Crystal  Functional  Remark  Result
glassy Fe84B16 (at.%)  DFT (r2SCAN)  a learned potential made the glass  volumetric mass density 7.413 g cm⁻³; average coordination number 12.3; mean bond length 2.498 Å; formation energy per atom 0.0520 eV atom⁻¹
amorphous Co52B26Si13Fe9  DFT (r2SCAN)  a learned potential made the glass  volumetric mass density 7.359 g cm⁻³; average coordination number 11.6; mean bond length 2.367 Å; formation energy per atom -0.0912 eV atom⁻¹
(Ta2O5)0.379(MgO)0.621 glass  r²SCAN+rVV10  a learned potential made the glass  volumetric mass density 6.554 g cm⁻³; Young's modulus of elasticity 113 GPa; avg. CN of cations 5.42; mean bond length 1.998 Å; formation energy per atom -3.04 eV atom⁻¹
(HfO2)0.838(SiO2)0.115(Al2O3)0.047 glass  r²SCAN+rVV10  a learned potential made the glass  volumetric mass density 8.415 g cm⁻³; Young's modulus of elasticity 153 GPa; avg. CN of cations 6.03; mean bond length 2.054 Å; formation energy per atom -3.59 eV atom⁻¹
Si0.54Mg0.46O0.722N0.545 glass  r²SCAN+rVV10  a learned potential made the glass  volumetric mass density 2.848 g cm⁻³; Young's modulus of elasticity 131 GPa; avg. CN of cations 4.27; mean bond length 1.876 Å; formation energy per atom -2.15 eV atom⁻¹
amorphous Ti81Hf19 oxide  r²SCAN+rVV10  a learned potential made the glass  volumetric mass density 5.109 g cm⁻³; Young's modulus of elasticity 135 GPa; avg. CN of cations 5.86; mean bond length 1.981 Å; formation energy per atom -3.38 eV atom⁻¹
(ZnO)0.788(In2O3)0.152(Al2O3)0.061 glass  r²SCAN+rVV10  a learned potential made the glass  volumetric mass density 5.765 g cm⁻³; Young's modulus of elasticity 101 GPa; avg. CN of cations 4.57; mean bond length 2.020 Å; formation energy per atom -1.79 eV atom⁻¹
glassy Fe60Nb7B33 (at.%)  DFT (r2SCAN)  a learned potential made the glass  volumetric mass density 7.177 g cm⁻³; average coordination number 11.7; mean bond length 2.422 Å; formation energy per atom -0.0523 eV atom⁻¹